Relaxed structures from a DFT study of Pd on Ge's site at the 30° Shockley partial in Ge (Fd-3m)

They can include metastable forms and reference structures, such as a clean host or a free molecule. Learned potentials proposed many of the starting structures, and made any amorphous part.

The defect in the dipole's cell (Ge575Pd, charge +2), relaxed in r2SCAN:
576
Lattice="21.4749 -19.7064 0.976 20.3655 19.7064 -0.8394 0 0 16.0607" pbc="T T T"
Ge 12.51 9.426 -0.328
Ge 28.771 10.25 -0.295
Ge 17.221 6.144 -0.161
Ge 26.5 6.948 -0.204
Ge 19.521 9.416 -0.152
Ge 26.474 9.404 -0.209
Ge 14.849 10.235 -0.212
Ge 21.841 10.23 -0.154
Ge 14.872 12.705 -0.187
Ge 24.164 13.51 -0.155
Ge 21.946 2.857 -0.053
Ge 17.279 3.685 -0.092
Ge 24.252 3.675 -0.085
Ge 24.191 6.133 -0.142
Ge 19.544 6.955 -0.137
Ge 21.849 12.691 -0.121
Ge 17.211 13.515 -0.127
Ge 24.204 15.97 -0.081
Ge 17.273 15.978 -0.046
Ge 19.611 16.806 -0.029
Ge 19.756 -0.417 0.09
Ge 15.199 0.406 0.077
Ge 22.061 0.399 0.067
Ge 19.892 -2.875 0.201
Ge 12.933 -0.427 0.155
Ge 12.969 -2.899 0.286
Ge 26.866 -2.895 0.298
Ge 29.327 -6.957 0.451
Ge 10.746 -6.301 0.453
Ge 10.738 -3.893 0.455
Ge 31.662 -3.622 0.526
Ge 8.408 -7.023 0.574
Ge 31.66 -6.113 0.564
Ge 6.139 -2.892 0.692
Ge 34.029 -2.846 0.895
Ge 6.204 -0.407 0.869
Ge 3.946 0.43 0.97
Ge 41.274 -0.426 1.1
Ge 38.982 0.414 1.156
Ge 4.232 2.888 1.204
Ge 34.239 -0.395 1.334
Ge 6.6 3.689 1.281
Ge 6.648 6.156 1.375
Ge 34.551 3.759 1.479
Ge 34.579 6.199 1.53
Ge 8.997 6.938 1.589
Ge 29.959 6.991 1.643
Ge 32.248 2.975 1.684
Ge 29.942 9.436 1.677
Ge 11.347 10.26 1.658
Ge 9.598 -0.65 1.791
Ge 11.434 2.813 1.756
Ge 27.733 3.637 1.809
Ge 13.754 3.673 1.837
Ge 13.709 6.139 1.753
Ge 27.677 6.111 1.775
Ge 16.039 6.957 1.831
Ge 16.025 9.421 1.809
Ge 25.311 10.222 1.805
Ge 25.311 12.675 1.835
Ge 25.423 2.849 1.921
Ge 18.457 2.862 1.941
Ge 20.772 3.675 1.942
Ge 20.711 6.135 1.881
Ge 23.025 6.949 1.864
Ge 22.999 9.407 1.851
Ge 18.354 10.234 1.852
Ge 18.37 12.697 1.884
Ge 20.695 13.514 1.894
Ge 23.071 16.806 1.947
Ge 30.061 -0.429 2.046
Ge 20.75 15.976 1.974
Ge 16.288 -0.418 2.137
Ge 23.234 -0.429 2.081
Ge 11.748 0.386 2.136
Ge 18.59 0.406 2.095
Ge 25.527 0.394 2.062
Ge 18.756 -16.82 2.186
Ge 21.079 -15.991 2.166
Ge 21.063 -3.695 2.222
Ge 16.422 -2.876 2.23
Ge 23.376 -2.884 2.233
Ge 21.136 -13.53 2.251
Ge 16.521 -12.694 2.301
Ge 23.462 -12.713 2.268
Ge 16.523 -10.241 2.332
Ge 23.481 -10.249 2.306
Ge 18.835 -9.425 2.296
Ge 18.811 -6.968 2.286
Ge 25.797 -6.975 2.34
Ge 14.171 -6.167 2.345
Ge 21.125 -6.154 2.28
Ge 14.127 -3.711 2.292
Ge 28.083 -3.692 2.346
Ge 32.213 0.623 2.348
Ge 11.894 -9.467 2.445
Ge 25.809 -9.439 2.356
Ge 28.125 -6.156 2.429
Ge 9.58 -3.007 2.428
Ge 30.492 -10.283 2.525
Ge 11.879 -7.025 2.472
Ge 30.41 -2.843 2.46
Ge 32.844 -6.963 2.6
Ge 7.251 -6.215 2.598
Ge 7.274 -3.776 2.647
Ge 35.189 -6.17 2.79
Ge 7.575 0.379 2.798
Ge 35.238 -3.703 2.877
Ge 37.603 -2.901 2.947
Ge 2.828 -0.426 2.967
Ge 0.541 0.415 3.027
Ge 37.882 -0.441 3.164
Ge 35.622 0.395 3.254
Ge 7.801 2.826 3.273
Ge 35.694 2.88 3.433
Ge 10.175 6.081 3.633
Ge 33.427 7.009 3.555
Ge 10.172 3.585 3.69
Ge 31.097 3.875 3.657
Ge 31.09 6.283 3.669
Ge 12.51 6.937 3.736
Ge 12.514 9.42 3.695
Ge 28.787 10.236 3.712
Ge 28.868 2.875 3.845
Ge 26.511 6.946 3.793
Ge 26.481 9.405 3.795
Ge 14.85 10.236 3.807
Ge 14.871 12.708 3.836
Ge 14.948 2.858 3.89
Ge 17.273 3.677 3.929
Ge 24.258 3.676 3.926
Ge 17.215 6.139 3.857
Ge 24.199 6.134 3.868
Ge 19.539 6.952 3.881
Ge 19.52 9.415 3.863
Ge 21.841 10.23 3.861
Ge 21.854 12.694 3.893
Ge 17.21 13.514 3.896
Ge 24.173 13.512 3.858
Ge 24.224 15.975 3.929
Ge 28.9 0.407 4.017
Ge 21.951 2.858 3.959
Ge 17.267 15.976 3.982
Ge 19.602 16.805 3.995
Ge 19.785 -0.416 4.1
Ge 26.636 -0.425 4.107
Ge 15.08 0.404 4.129
Ge 22.081 0.401 4.082
Ge 22.218 -16.818 4.17
Ge 17.629 -15.984 4.215
Ge 24.556 -15.989 4.193
Ge 17.592 -3.695 4.24
Ge 19.896 -2.874 4.218
Ge 12.769 -0.452 4.234
Ge 17.67 -13.525 4.292
Ge 24.621 -13.526 4.281
Ge 19.985 -12.706 4.266
Ge 26.959 -12.716 4.348
Ge 19.994 -10.244 4.302
Ge 15.366 -9.424 4.348
Ge 22.314 -9.431 4.309
Ge 15.344 -6.972 4.342
Ge 22.294 -6.969 4.297
Ge 17.651 -6.152 4.294
Ge 24.616 -6.16 4.33
Ge 24.56 -3.7 4.264
Ge 12.972 -2.901 4.309
Ge 26.876 -2.874 4.311
Ge 13.066 -10.265 4.424
Ge 26.987 -10.246 4.378
Ge 29.325 -9.436 4.504
Ge 29.334 -6.954 4.46
Ge 10.699 -6.172 4.476
Ge 10.681 -3.709 4.486
Ge 31.688 -3.617 4.518
Ge 8.404 -7.021 4.587
Ge 31.674 -6.106 4.566
Ge 6.182 -2.923 4.699
Ge 6.397 -0.455 4.818
Ge 34.076 -2.862 4.883
Ge 4.091 0.408 4.937
Ge 32.305 0.634 4.916
Ge 34.445 -0.425 5.238
Ge 41.231 -0.429 5.161
Ge 38.947 0.414 5.229
Ge 4.254 2.878 5.208
Ge 6.615 3.68 5.277
Ge 6.657 6.151 5.38
Ge 34.585 3.777 5.457
Ge 34.592 6.214 5.537
Ge 32.29 2.992 5.568
Ge 9.002 6.94 5.599
Ge 29.95 7.028 5.709
Ge 29.94 9.462 5.718
Ge 11.344 10.271 5.673
Ge 11.403 2.796 5.787
Ge 27.703 3.708 5.843
Ge 13.698 6.13 5.777
Ge 27.66 6.161 5.808
Ge 16.032 6.95 5.849
Ge 16.022 9.416 5.826
Ge 25.312 10.217 5.815
Ge 30.269 -0.374 5.923
Ge 25.413 2.865 5.947
Ge 13.736 3.657 5.86
Ge 20.716 6.136 5.894
Ge 23.03 6.948 5.877
Ge 23 9.406 5.865
Ge 18.353 10.229 5.869
Ge 18.373 12.693 5.9
Ge 25.307 12.671 5.853
Ge 20.7 13.513 5.909
Ge 18.466 2.863 5.955
Ge 20.78 3.677 5.958
Ge 20.758 15.975 5.985
Ge 23.082 16.806 5.956
Ge 16.329 -0.418 6.111
Ge 23.221 -0.42 6.121
Ge 18.623 0.408 6.092
Ge 25.507 0.408 6.101
Ge 18.754 -16.817 6.21
Ge 21.077 -15.986 6.189
Ge 21.068 -3.69 6.24
Ge 16.429 -2.875 6.239
Ge 21.137 -13.524 6.27
Ge 16.532 -12.683 6.311
Ge 23.462 -12.703 6.287
Ge 16.528 -10.232 6.347
Ge 23.485 -10.239 6.321
Ge 18.84 -9.419 6.314
Ge 18.813 -6.962 6.306
Ge 21.127 -6.149 6.298
Ge 14.134 -3.71 6.314
Ge 23.381 -2.876 6.25
Ge 11.577 0.361 6.258
Ge 11.897 -9.46 6.434
Ge 25.815 -9.426 6.373
Ge 11.886 -7.023 6.436
Ge 25.81 -6.958 6.353
Ge 14.18 -6.165 6.354
Ge 28.142 -6.134 6.436
Ge 28.106 -3.662 6.354
Ge 30.439 -2.803 6.432
Ge 30.493 -10.28 6.539
Ge 32.837 -6.951 6.616
Ge 7.245 -6.223 6.619
Ge 9.548 -2.996 6.576
Ge 7.253 -3.784 6.696
Ge 35.182 -6.163 6.813
Ge 35.225 -3.695 6.909
Ge 2.894 -0.424 6.933
Ge 7.39 0.417 6.92
Ge 37.584 -2.89 6.971
Ge 0.604 0.416 7.008
Ge 37.76 -0.421 7.219
Ge 9.53 -0.644 7.251
Ge 35.47 0.451 7.316
Ge 7.765 2.85 7.307
Ge 35.66 2.918 7.453
Ge 31.153 3.735 7.637
Ge 33.435 7.02 7.566
Ge 10.154 3.595 7.712
Ge 10.165 6.089 7.652
Ge 31.134 6.188 7.667
Ge 12.507 9.435 7.713
Ge 28.771 10.258 7.733
Ge 28.873 2.904 7.839
Ge 12.501 6.948 7.755
Ge 26.494 6.969 7.821
Ge 26.471 9.419 7.818
Ge 14.849 10.237 7.822
Ge 14.871 12.707 7.849
Ge 29.064 0.457 7.911
Ge 14.965 2.857 7.902
Ge 17.282 3.686 7.942
Ge 17.223 6.145 7.871
Ge 24.192 6.138 7.891
Ge 19.546 6.955 7.896
Ge 19.523 9.416 7.88
Ge 21.844 10.23 7.878
Ge 21.85 12.691 7.911
Ge 17.211 13.516 7.907
Ge 24.166 13.507 7.876
Ge 21.949 2.859 7.983
Ge 24.253 3.68 7.951
Ge 17.273 15.978 7.99
Ge 24.205 15.968 7.951
Ge 19.612 16.806 8.005
Ge 19.768 -0.413 8.137
Ge 26.768 -0.404 8.072
Ge 15.199 0.408 8.112
Ge 22.077 0.403 8.123
Ge 22.235 -16.817 8.179
Ge 17.616 -15.981 8.234
Ge 24.571 -15.99 8.198
Ge 19.899 -2.871 8.237
Ge 12.933 -0.426 8.188
Ge 17.666 -13.521 8.308
Ge 24.629 -13.526 8.29
Ge 19.984 -12.703 8.284
Ge 20 -10.24 8.318
Ge 22.32 -9.423 8.325
Ge 22.306 -6.961 8.312
Ge 17.645 -6.146 8.312
Ge 24.629 -6.146 8.343
Ge 17.591 -3.687 8.258
Ge 24.578 -3.683 8.277
Ge 12.969 -2.897 8.318
Ge 26.901 -2.858 8.323
Ge 26.968 -12.72 8.357
Ge 13.053 -10.24 8.439
Ge 26.99 -10.246 8.391
Ge 15.365 -9.423 8.364
Ge 15.337 -6.971 8.361
Ge 29.326 -9.428 8.517
Ge 29.331 -6.943 8.476
Ge 10.747 -6.298 8.483
Ge 10.738 -3.891 8.485
Ge 31.666 -3.585 8.53
Ge 8.408 -7.017 8.603
Ge 31.663 -6.081 8.58
Ge 6.139 -2.894 8.724
Ge 34.042 -2.833 8.906
Ge 6.204 -0.408 8.901
Ge 3.945 0.43 9.004
Ge 41.281 -0.426 9.143
Ge 38.992 0.415 9.203
Ge 4.233 2.889 9.236
Ge 34.299 -0.382 9.313
Ge 6.601 3.691 9.313
Ge 6.649 6.16 9.406
Ge 34.571 3.784 9.498
Ge 34.593 6.22 9.555
Ge 8.997 6.946 9.619
Ge 32.258 3.05 9.68
Ge 29.963 7.023 9.681
Ge 29.945 9.46 9.711
Ge 11.336 10.293 9.694
Ge 9.598 -0.65 9.82
Ge 11.434 2.814 9.786
Ge 27.716 3.723 9.847
Ge 13.71 6.141 9.784
Ge 27.67 6.173 9.816
Ge 16.025 9.424 9.842
Ge 25.314 10.222 9.841
Ge 13.754 3.675 9.868
Ge 20.713 6.136 9.913
Ge 16.039 6.959 9.862
Ge 23.027 6.951 9.899
Ge 23.001 9.408 9.884
Ge 18.354 10.235 9.884
Ge 18.369 12.699 9.918
Ge 25.313 12.675 9.868
Ge 20.695 13.515 9.927
Ge 30.114 -0.361 9.976
Ge 18.461 2.863 9.974
Ge 25.435 2.867 9.96
Ge 20.776 3.677 9.978
Ge 20.75 15.976 10.008
Ge 23.071 16.804 9.98
Ge 23.31 -0.409 10.127
Ge 18.593 0.408 10.132
Ge 25.636 0.414 10.105
Ge 18.764 -16.817 10.217
Ge 21.085 -15.987 10.198
Ge 16.29 -0.417 10.17
Ge 11.746 0.387 10.167
Ge 32.271 0.683 10.196
Ge 21.141 -13.525 10.282
Ge 16.533 -12.679 10.33
Ge 23.466 -12.706 10.299
Ge 23.487 -10.241 10.336
Ge 18.844 -9.414 10.327
Ge 18.822 -6.957 10.317
Ge 21.137 -6.141 10.31
Ge 14.129 -3.706 10.323
Ge 21.084 -3.681 10.254
Ge 16.424 -2.874 10.262
Ge 23.403 -2.867 10.268
Ge 16.532 -10.229 10.362
Ge 25.816 -9.426 10.386
Ge 25.809 -6.958 10.369
Ge 14.175 -6.161 10.376
Ge 28.103 -3.661 10.377
Ge 11.899 -9.455 10.478
Ge 11.882 -7.017 10.504
Ge 28.136 -6.132 10.456
Ge 9.58 -3.007 10.459
Ge 30.417 -2.78 10.462
Ge 30.491 -10.272 10.555
Ge 32.823 -6.914 10.64
Ge 7.253 -6.217 10.632
Ge 7.275 -3.777 10.68
Ge 35.181 -6.157 10.821
Ge 7.576 0.379 10.828
Ge 35.221 -3.691 10.91
Ge 37.593 -2.897 10.98
Ge 2.827 -0.427 11.004
Ge 0.54 0.415 11.068
Ge 37.864 -0.44 11.206
Ge 35.596 0.399 11.291
Ge 7.801 2.827 11.303
Ge 35.692 2.882 11.454
Ge 33.442 7.024 11.584
Ge 10.172 3.588 11.72
Ge 31.12 3.912 11.682
Ge 10.175 6.085 11.661
Ge 31.107 6.311 11.699
Ge 12.509 9.431 11.72
Ge 28.886 2.948 11.847
Ge 12.508 6.944 11.763
Ge 26.512 6.954 11.845
Ge 26.481 9.411 11.838
Ge 14.847 10.244 11.836
Ge 28.789 10.236 11.752
Ge 14.949 2.857 11.919
Ge 17.216 6.14 11.887
Ge 24.202 6.135 11.903
Ge 19.539 6.953 11.911
Ge 19.521 9.415 11.894
Ge 21.842 10.231 11.893
Ge 14.863 12.717 11.867
Ge 21.856 12.693 11.923
Ge 17.204 13.517 11.927
Ge 24.175 13.511 11.89
Ge 29.108 0.508 12.023
Ge 21.959 2.861 11.993
Ge 17.273 3.678 11.958
Ge 24.265 3.677 11.965
Ge 17.258 15.98 12.015
Ge 24.226 15.973 11.961
Ge 19.595 16.805 12.026
Ge 19.805 -0.413 12.127
Ge 22.109 0.404 12.109
Ge 22.218 -16.817 12.203
Ge 17.629 -15.983 12.242
Ge 24.557 -15.987 12.225
Ge 19.903 -2.87 12.246
Ge 26.808 -0.386 12.179
Ge 15.076 0.403 12.157
Ge 17.671 -13.523 12.322
Ge 24.622 -13.523 12.312
Ge 19.986 -12.701 12.297
Ge 20 -10.238 12.333
Ge 22.321 -9.421 12.339
Ge 22.307 -6.957 12.328
Ge 17.655 -6.147 12.324
Ge 17.598 -3.691 12.269
Ge 24.593 -3.675 12.299
Ge 12.971 -2.9 12.339
Ge 12.767 -0.453 12.264
Ge 26.961 -12.711 12.378
Ge 26.988 -10.239 12.408
Ge 15.373 -9.416 12.378
Ge 15.349 -6.966 12.372
Ge 24.632 -6.14 12.361
Ge 26.921 -2.847 12.362
Ge 13.075 -10.254 12.455
Ge 29.326 -9.425 12.534
Ge 29.333 -6.937 12.493
Ge 10.7 -6.172 12.509
Ge 10.681 -3.708 12.518
Ge 8.406 -7.021 12.623
Ge 31.646 -6.033 12.615
Ge 31.634 -3.494 12.599
Ge 6.183 -2.924 12.73
Ge 32.187 0.603 12.71
Ge 6.4 -0.456 12.848
Ge 34.054 -2.847 12.919
Ge 4.095 0.408 12.968
Ge 41.214 -0.428 13.197
Ge 4.255 2.878 13.239
Ge 34.347 -0.41 13.257
Ge 38.923 0.414 13.271
Ge 6.615 3.681 13.307
Ge 6.657 6.153 13.41
Ge 34.571 3.756 13.477
Ge 32.284 2.924 13.567
Ge 34.585 6.198 13.567
Ge 9.002 6.941 13.628
Ge 11.34 10.279 13.698
Ge 11.402 2.796 13.816
Ge 13.698 6.128 13.802
Ge 29.959 7.008 13.751
Ge 29.944 9.448 13.756
Ge 13.736 3.656 13.887
Ge 27.729 3.672 13.89
Ge 20.715 6.136 13.924
Ge 27.672 6.136 13.851
Ge 23.029 6.949 13.908
Ge 16.031 6.95 13.877
Ge 16.021 9.417 13.853
Ge 23 9.406 13.896
Ge 18.353 10.229 13.897
Ge 25.312 10.217 13.854
Ge 18.373 12.693 13.928
Ge 25.307 12.67 13.888
Ge 20.699 13.513 13.937
Pd 30.324 -0.316 13.973
Ge 18.465 2.863 13.983
Ge 25.428 2.857 13.98
Ge 20.778 3.677 13.986
Ge 20.757 15.975 14.013
Ge 23.081 16.806 13.985
Ge 16.327 -0.419 14.134
Ge 23.254 -0.421 14.142
Ge 18.62 0.407 14.11
Ge 25.557 0.401 14.132
Ge 18.745 -16.819 14.242
Ge 21.07 -15.986 14.221
Ge 21.134 -13.525 14.3
Ge 16.525 -12.692 14.341
Ge 23.46 -12.703 14.317
Ge 18.837 -9.423 14.344
Ge 18.813 -6.965 14.335
Ge 21.127 -6.15 14.327
Ge 14.134 -3.712 14.343
Ge 21.071 -3.691 14.267
Ge 16.428 -2.876 14.267
Ge 23.385 -2.878 14.279
Ge 11.576 0.361 14.288
Ge 16.525 -10.239 14.377
Ge 23.485 -10.238 14.352
Ge 25.816 -9.423 14.403
Ge 25.811 -6.954 14.386
Ge 14.179 -6.167 14.384
Ge 28.134 -3.655 14.407
Ge 11.897 -9.465 14.466
Ge 11.885 -7.027 14.468
Ge 28.146 -6.132 14.476
Ge 30.492 -10.277 14.567
Ge 32.824 -6.936 14.64
Ge 9.548 -2.995 14.607
Ge 30.421 -2.676 14.596
Ge 7.245 -6.223 14.652
Ge 7.253 -3.785 14.729
Ge 35.172 -6.156 14.845
Ge 35.209 -3.686 14.941
Ge 37.568 -2.888 15.003
Ge 2.894 -0.424 14.96
Ge 0.604 0.416 15.034
Ge 7.392 0.418 14.95
Ge 37.698 -0.416 15.25
Ge 9.53 -0.643 15.282
Ge 7.765 2.85 15.337
Ge 35.379 0.45 15.356
Ge 35.638 2.911 15.486
Ge 33.423 6.992 15.597
Ge 10.154 3.594 15.741
Ge 31.153 3.64 15.666
Ge 10.165 6.088 15.68
Ge 31.134 6.119 15.701
Ge 12.503 6.941 15.779
Ge 28.895 2.742 15.851
Ge 14.962 2.856 15.93
Ge 29.054 0.229 15.964
Ge 22.231 -16.818 16.209
Ge 24.568 -15.991 16.227
Ge 26.719 -0.446 16.151
Ge 17.6 -15.99 16.266
Ge 17.657 -13.529 16.339
Ge 24.626 -13.528 16.319
Ge 19.975 -12.711 16.314
Ge 19.992 -10.25 16.348
Ge 22.293 -6.975 16.342
Ge 17.64 -6.153 16.341
Ge 17.586 -3.693 16.285
Ge 24.552 -3.711 16.31
Ge 26.965 -12.724 16.387
Ge 26.987 -10.251 16.421
Ge 15.357 -9.437 16.394
Ge 22.311 -9.435 16.355
Ge 15.332 -6.981 16.39
Ge 24.613 -6.166 16.376
Ge 13.046 -10.261 16.47
Ge 29.324 -9.441 16.55
